Simulation summary

Formula	Symmetry	Case	Functional	Calculated smallest direct gap [eV]
VFeSb	F-43m	at 4 GPa	GW (G0W0@PBE)	1.010